Q: What does r2SCAN+U give for CaMg₁₄CoO₁₆ (space group P4/mmm)?
A: The net moment is 0.00 μB per atom.

Task: estimate the r²SCAN result for V₁₅Al (space group Pm3̄m).
Answer: net moment 0.00 μB per atom

Q: What does r²SCAN give for La₆MgCu (space group I4/mmm)?
A: The net moment is 0.00 μB per atom.

Q: What does r2SCAN+rVV10 give for K₂TlCeS₄ (space group P2/m)?
A: The net moment is 0.09 μB per atom.

Task: estimate the r²SCAN result for Sc8Ag2Zn (space group C2/m).
Answer: net moment 0.00 μB per atom

Q: What does r2SCAN+U give for RbPu(SO₄)₂ (space group P2/c)?
A: The net moment is 0.00 μB per atom.

Q: What does r2SCAN+rVV10 give for Cs₂UNp₂Se₆ (space group C2/m)?
A: The net moment is 0.00 μB per atom.

Q: What does r²SCAN give for Sc₂NiGe₂ (space group C2/m)?
A: The net moment is 0.12 μB per atom.

Task: estimate the r2SCAN+rVV10 result for Cs2MnSnSe4 (space group Fddd).
Answer: net moment 0.00 μB per atom

Task: estimate the r²SCAN result for Ce3ZnS6 (space group Cmc21).
Answer: net moment 0.20 μB per atom

Task: estimate the r2SCAN+rVV10 result for RbZnPuSe₃ (space group Cmcm).
Answer: net moment 0.83 μB per atom

Q: What does r2SCAN+U give for Sr5Cr3O12Cl (space group P63)?
A: The net moment is 0.14 μB per atom.

Task: estimate the r²SCAN result for Ca₂Os₂O₇ (space group C2).
Answer: net moment 0.00 μB per atom

Task: estimate the r²SCAN result for Ni3Pt2 (space group P-1).
Answer: net moment 0.65 μB per atom

Task: estimate the r²SCAN result for Ag6OsF12 (space group R-3).
Answer: net moment 0.00 μB per atom

Task: estimate the r2SCAN+U+rVV10 result for AgW₂O₂Br₆ (space group Cm).
Answer: net moment 0.00 μB per atom

Q: What does r²SCAN give for SrGaOsO₅ (space group C2/c)?
A: The net moment is 0.00 μB per atom.

Task: estimate the r²SCAN result for SrFeRuAs₂ (space group I4̄m2).
Answer: net moment 0.00 μB per atom

Q: What does r2SCAN+U give for CoF₂ (space group Fm3̄m)?
A: The net moment is 0.00 μB per atom.

Task: estimate the r2SCAN+U+rVV10 result for CuRhF5 (space group C2/c).
Answer: net moment 0.14 μB per atom

Q: What does r2SCAN+U+rVV10 give for FePdBr₄ (space group I4̄)?
A: The net moment is 0.00 μB per atom.

Task: estimate the r²SCAN result for Ce2Co4GeP3 (space group P-4m2).
Answer: net moment 0.10 μB per atom

Q: What does r²SCAN give for MnPd₄Al (space group Cmmm)?
A: The net moment is 0.00 μB per atom.

Q: What does r2SCAN+rVV10 give for K₂CaPaS₄ (space group P2/m)?
A: The net moment is 0.00 μB per atom.